{"compound": "gas-phase dissociative electron attachment e⁻ + SiMeCl3 → SiMeCl2⁻ + Cl", "method": "r2SCAN-D4//ωB97X-D3(BJ)", "remark": "not checked against measurements", "thermodynamic threshold (T = 0 K) [eV]": 2.71}
{"compound": "gas-phase dissociative ionization e⁻ + BCl2(NHMe) → BCl2⁺ + NHMe + 2 e⁻", "method": "PBE0-D3(BJ)//ωB97X-D3(BJ)", "remark": "not checked against measurements", "thermodynamic threshold (T = 0 K) [eV]": 12.89}
{"compound": "gas-phase ion-pair formation e⁻ + Ir(dmae)2 → Ir(dmae)⁻ + dmae⁺ (rearranged) + e⁻", "system": "dmae: 2-dimethylaminoethoxo", "method": "ωB97M-V//ωB97X-D3(BJ)", "remark": "not checked against measurements; a ground state's spin is unsure", "thermodynamic threshold (T = 0 K) [eV]": 10.08}
{"compound": "gas-phase dissociative electron attachment e⁻ + SiEt(OMe)3 → Si(OMe)3 + C2H5⁻", "method": "ωB97M-V//ωB97X-D3(BJ)", "remark": "not checked against measurements", "thermodynamic threshold (T = 0 K) [eV]": 4.28}
{"compound": "the gas-phase dissociative electron attachment e⁻ + RuF2Cl → RuF2⁻ + Cl", "method": "B2GP-PLYP-D3(BJ)//ωB97X-D3(BJ)", "remark": "not checked against measurements", "thermodynamic threshold (T = 0 K) [eV]": 0.38}
{"compound": "the gas-phase ion-pair formation e⁻ + Zn(OSiMe3) → Zn⁺ + OSiMe3⁻ + e⁻", "method": "CCSD(T)//ωB97X-D3(BJ)", "remark": "not checked against measurements", "thermodynamic threshold (T = 0 K) [eV]": 8.55}
{"compound": "gas-phase electron-impact dissociative ionization MoCl₅(SH) + e⁻ → Cl⁺ + MoCl₄(SH) + 2e⁻", "method": "B2GP-PLYP-D3(BJ)//ωB97X-D3(BJ)", "remark": "not checked against measurements", "thermodynamic threshold (T = 0 K) [eV]": 14.31}
{"compound": "gas-phase ion-pair dissociation e⁻ + YI₃ → YI₂⁺ + I⁻ + e⁻", "method": "CCSD(T)//ωB97X-D3(BJ)", "remark": "not checked against measurements", "thermodynamic threshold (T = 0 K) [eV]": 7.43}
{"compound": "gas-phase dissociative ionization e⁻ + CF3CH=CF2 → CF2=CH⁺ + CF3 + 2 e⁻", "system": "parent molecule: 1,1,3,3,3-pentafluoropropene", "method": "CCSD(T)//ωB97X-D3(BJ)", "remark": "a ground state's spin is unsure", "thermodynamic threshold (T = 0 K) [eV]": 15.09}
{"compound": "gas-phase dissociative ionization e⁻ + TaCl5(SMe2) → TaCl4(SMe2)⁺ + Cl + 2 e⁻", "method": "PBE0-D3(BJ)//ωB97X-D3(BJ)", "remark": "not checked against measurements", "thermodynamic threshold (T = 0 K) [eV]": 10.18}
{"compound": "the gas-phase dissociative electron attachment e⁻ + CHFI2 → CFI2 + H⁻", "method": "r2SCAN-D4//ωB97X-D3(BJ)", "remark": "not checked against measurements", "thermodynamic threshold (T = 0 K) [eV]": 3.08}
{"compound": "the gas-phase dissociative ionization e⁻ + MoF4(NH2) → MoF4 + NH2⁺ + 2 e⁻", "method": "r2SCAN-D4//ωB97X-D3(BJ)", "remark": "not checked against measurements", "thermodynamic threshold (T = 0 K) [eV]": 14.22}
{"compound": "gas-phase electron-impact dissociative ionization OsO₃ + e⁻ → O⁺ + OsO₂ + 2e⁻", "method": "ωB97M-V//ωB97X-D3(BJ)", "remark": "not checked against measurements", "thermodynamic threshold (T = 0 K) [eV]": 19.76}
{"compound": "gas-phase ion-pair dissociation e⁻ + SeOBr → SeBr⁺ + O⁻ + e⁻", "method": "ωB97M-V//ωB97X-D3(BJ)", "remark": "not checked against measurements", "thermodynamic threshold (T = 0 K) [eV]": 11.40}
{"compound": "dissociative electron ionisation of an isolated AsH₂(NCO) molecule into AsH₂⁺, neutral NCO and 2 outgoing electrons", "method": "r2SCAN-D4//ωB97X-D3(BJ)", "remark": "not checked against measurements", "thermodynamic threshold (T = 0 K) [eV]": 12.71}
{"compound": "the gas-phase dissociative ionization e⁻ + MoCl4(OH) → MoCl4⁺ + OH + 2 e⁻", "method": "r2SCAN-D4//ωB97X-D3(BJ)", "remark": "not checked against measurements", "thermodynamic threshold (T = 0 K) [eV]": 11.27}
{"compound": "gas-phase dissociative electron attachment e⁻ + SnMe2Et → SnMeEt + CH3⁻", "method": "PBE0-D3(BJ)//ωB97X-D3(BJ)", "remark": "not checked against measurements", "thermodynamic threshold (T = 0 K) [eV]": 1.77}
{"compound": "gas-phase dissociative ionization e⁻ + FeCp2 → FeCp⁺ + Cp + 2 e⁻", "method": "ωB97M-V//ωB97X-D3(BJ)", "remark": "not checked against measurements", "thermodynamic threshold (T = 0 K) [eV]": 10.75}
{"compound": "the gas-phase ion-pair formation e⁻ + Si(O)H(OH) → SiH(OH)⁺ + O⁻ + e⁻", "method": "ωB97M-V//ωB97X-D3(BJ)", "remark": "not checked against measurements", "thermodynamic threshold (T = 0 K) [eV]": 13.45}
{"compound": "dissociative ionization of gas-phase AlClI by electron impact to give AlCl⁺ + I + 2e⁻", "method": "B2GP-PLYP-D3(BJ)//ωB97X-D3(BJ)", "remark": "not checked against measurements", "thermodynamic threshold (T = 0 K) [eV]": 10.75}
{"compound": "the gas-phase ion-pair formation e⁻ + AlF3(PMe3) → AlF2(PMe3)⁺ + F⁻ + e⁻", "method": "PBE0-D3(BJ)//ωB97X-D3(BJ)", "remark": "not checked against measurements", "thermodynamic threshold (T = 0 K) [eV]": 9.24}
{"compound": "the gas-phase dissociative ionization e⁻ + LaOF → LaO⁺ + F + 2 e⁻", "method": "CCSD(T)//ωB97X-D3(BJ)", "remark": "not checked against measurements", "thermodynamic threshold (T = 0 K) [eV]": 11.28}
{"compound": "the gas-phase dissociative electron attachment e⁻ + ScCl2(NCO) → ScCl(NCO)⁻ + Cl", "method": "B2GP-PLYP-D3(BJ)//ωB97X-D3(BJ)", "remark": "not checked against measurements", "thermodynamic threshold (T = 0 K) [eV]": 3.65}
{"compound": "the gas-phase dissociative ionization e⁻ + Sc(vinyl)Cl2 → Sc(vinyl)Cl + Cl⁺ + 2 e⁻", "method": "CCSD(T)//ωB97X-D3(BJ)", "remark": "not checked against measurements", "thermodynamic threshold (T = 0 K) [eV]": 18.27}
{"compound": "the gas-phase ion-pair formation e⁻ + MoSF → MoS⁺ + F⁻ + e⁻", "method": "B2GP-PLYP-D3(BJ)//ωB97X-D3(BJ)", "remark": "not checked against measurements; spin-contaminated", "thermodynamic threshold (T = 0 K) [eV]": 9.70}
{"compound": "dissociative electron attachment to gas-phase CHClI₂ yielding CClI₂⁻ + H", "method": "B2GP-PLYP-D3(BJ)//ωB97X-D3(BJ)", "remark": "not checked against measurements", "thermodynamic threshold (T = 0 K) [eV]": 1.55}
{"compound": "dissociative electron ionisation of an isolated Mo(C₄H₆)(CO)₄ molecule into Mo(C₄H₆)(CO)₃⁺, neutral CO and 2 outgoing electrons", "system": "ligand: butadiene", "method": "ωB97M-V//ωB97X-D3(BJ)", "remark": "not checked against measurements; far from the other functionals", "thermodynamic threshold (T = 0 K) [eV]": 8.45}
{"compound": "gas-phase ion-pair formation e⁻ + Hthd → (CH3)2CC(OH)CHC(O)C(CH3)3⁺ (rearranged) + CH3⁻ + e⁻", "system": "parent molecule: 2,2,6,6-tetramethyl-3,5-heptanedione (enol)", "method": "ωB97M-V//ωB97X-D3(BJ)", "remark": "not checked against measurements", "thermodynamic threshold (T = 0 K) [eV]": 8.75}
{"compound": "gas-phase dissociative electron attachment e⁻ + ZnEt(SiMe3) → Zn(SiMe3) + C2H5⁻", "method": "r2SCAN-D4//ωB97X-D3(BJ)", "remark": "not checked against measurements", "thermodynamic threshold (T = 0 K) [eV]": 2.90}
{"compound": "dissociative electron attachment to gas-phase BCl₂(PH₃) yielding Cl⁻ and BCl(PH₃)", "method": "ωB97M-V//ωB97X-D3(BJ)", "remark": "not checked against measurements; a ground state's spin is unsure; a ligand is only loosely held, with no true bond", "thermodynamic threshold (T = 0 K) [eV]": 0.62}
{"compound": "the gas-phase ion-pair formation e⁻ + ZrCl4(C2H4) → ZrCl4⁻ + C2H4⁺ + e⁻", "method": "B2GP-PLYP-D3(BJ)//ωB97X-D3(BJ)", "remark": "not checked against measurements", "thermodynamic threshold (T = 0 K) [eV]": 8.99}
{"compound": "gas-phase dissociative electron attachment e⁻ + SnMe2(NMe2) → SnMe2⁻ + NMe2", "method": "ωB97M-V//ωB97X-D3(BJ)", "remark": "not checked against measurements", "thermodynamic threshold (T = 0 K) [eV]": 0.83}